Calculated properties

1. La3Te2S(11-20) surface (P-3m1), thickness t = 8.6 Å: HSE06 calculated band-gap energy 0.0 eV
2. calcium oxide (CaO2) (Pna21), (010) surface plane, thickness t = 7.2 Å: N12-SX calculated band-gap energy 3.9 eV
3. Mg3La3PdIn2 intermetallic, (10-10)-oriented slab, ~13 Å thick, indexed on the ordered crystal's axes: HSE06 calculated band-gap energy 0.0 eV
4. yttrium scandium aluminum nitride (YScAlN3) (Cm): HSE06 calculated band-gap energy 1.7 eV